r2SCAN+U gives Mn$_{2}$Rh$_{2}$O$_{7}$ (Fd$\bar{3}$m) a shear modulus of 76.0 GPa, a Young's modulus of 198 GPa, a Poisson ratio of 0.30, a density of 6.12 g/cm³, a hydrostatic bulk modulus of 167 GPa and a universal anisotropy index of 0.36.
r2SCAN+U+rVV10 predicts that Cs$_{2}$CrCl$_{4}$ (I4/mmm) has a shear modulus of 7.0 GPa, a Young's modulus of 19.0 GPa, a Poisson ratio of 0.36, a density of 3.54 g/cm³, a hydrostatic bulk modulus of 22.7 GPa and a universal anisotropy index of 5.7.
DFT (r2SCAN) predicts that V$_{2}$Co$_{3}$Al (Cmmm) has a shear modulus of 111 GPa, a Young's modulus of 280 GPa, a Poisson ratio of 0.27, a density of 7.14 g/cm³, a hydrostatic bulk modulus of 202 GPa and a universal anisotropy index of 0.23.
DFT (r2SCAN) gives MgIr2In (Fm-3m) a shear modulus of 91.4 GPa, a Young's modulus of 235 GPa, a Poisson ratio of 0.29, a density of 13.8 g/cm³, a hydrostatic bulk modulus of 185 GPa and a universal anisotropy index of 0.46.
r2SCAN+U predicts that AgFe(CO$_{3}$)$_{2}$ (R$\bar{3}$) has a shear modulus of 33.4 GPa, a Young's modulus of 88.8 GPa, a Poisson ratio of 0.33, a density of 4.34 g/cm³, a hydrostatic bulk modulus of 76.1 GPa and a universal anisotropy index of 2.4.
r2SCAN+U gives Y3Ga3Cr2O12 (Ia-3d) a shear modulus of 88.8 GPa, a Young's modulus of 228 GPa, a Poisson ratio of 0.28, a density of 5.53 g/cm³, a hydrostatic bulk modulus of 177 GPa and a universal anisotropy index of 0.00.
DFT (r2SCAN) predicts that LaNi$_{2}$GeP (P4/nmm) has a shear modulus of 71.3 GPa, a Young's modulus of 182 GPa, a Poisson ratio of 0.27, a density of 7.46 g/cm³, a hydrostatic bulk modulus of 134 GPa and a universal anisotropy index of 0.42.
r2SCAN+rVV10 predicts that C$_{12}$H$_{18}$N$_{8}$O$_{6}$ (P$\bar{1}$) has a shear modulus of 5.4 GPa, a Young's modulus of 14.7 GPa, a Poisson ratio of 0.35, a density of 1.62 g/cm³, a hydrostatic bulk modulus of 14.5 GPa and a universal anisotropy index of 3.5.